DFT results

crystal	space group	system	method	remark	result
GaO6SbSr2	P4/mcc	-	vdW-DF-cx	doubtful	hole mass (harmonic mean over directions) 1.535 m_e
GeO6Si2	C2	-	optB88-vdW	doubtful	hole mass (harmonic mean over directions) 3.572 m_e
Ga3AlO6	R3	+1% biaxial strain in the (0001) plane	PBE	-	hole mass (harmonic mean over directions) 1.623 m_e; energy relative to the unstrained cell 2.456 meV/atom; mean in-plane stress, positive in tension 4.404 GPa
zinc-blende AlP	F-43m	+1.6% equibiaxial strain in (001), other strain components zero	PBE	-	hole mass (harmonic mean over directions) 0.414 m_e; energy relative to the unstrained cell 5.913 meV/atom; mean in-plane stress, positive in tension 2.800 GPa
C2HfSi	P3m1	-	GLLB-SC	-	hole mass (harmonic mean over directions) 1.138 m_e
GeSi2	P-3m1	+2.4% strain applied along the [1-100] axis	rSCAN	-	hole mass (harmonic mean over directions) 0.169 m_e; energy relative to the unstrained cell 6.035 meV/atom; uniaxial stress, positive in tension 3.844 GPa
AlB7P8	Imm2	-	PBE+D3(BJ)	-	hole mass (harmonic mean over directions) 0.442 m_e
ordered SrHf0.5Ti0.5O3	Amm2	biaxial ε∥ = -0.75%, (001) plane	r2SCAN	doubtful	hole mass (harmonic mean over directions) 1.300 m_e